Calculated properties

With ωB97X, we obtain for O [P4_2/mnm, tetragonal] (P = 1.5 GPa) a net magnetic moment μ of 1.00 μB/atom.

Calculations on Sr2CoN2O8 [C2/m, monoclinic] (P = 8 GPa) with r²SCAN (remark: doubtful: the cells may be in different spin or electronic states, so their differences needn't come from the stated change) yield an a of 11.09 Å, a lattice parameter b of 4.703 Å, a unit-cell edge length c of 6.096 Å, a crystallographic density Dx of 4.202 g/cc, an avg. NN distance rNN of 1.573 Å and a minimum first-shell distance around O of 1.308 Å.

Calculations on Cs2MnF5 [P4/mmm, tetragonal] ((001) plane strained biaxially by +0.5%) with PBEsol (remark: not the ground state) yield an average volume per atom of 21.2 Å³/atom.

With r²SCAN, we obtain for Na2MnTeO6 [R3, rhombohedral] (ferromagnetically ordered) (remark: doubtful) an electron band mass of 1.20 m_0.

With r²SCAN, we obtain for Pd2Cu3In2 [C2/m] a formation enthalpy of -0.24 eV/atom.

Calculations on Co2NiAg3 [P3m1, trigonal] with PBEsol yield an average volume per atom of 13.7 Å³/atom.

With PET-OMat-S (machine-learned potential), we obtain for Zr2Si5C7 [R3m, rhombohedral] a lowest optical phonon frequency at Γ (imaginary shown as negative) of -39.37 1/cm.

With vdW-DF-cx, we obtain for MgIn [C2/m, monoclinic] an electronic density of states near the Fermi level (within about 0.2 eV) of 0.421 states/eV per atom.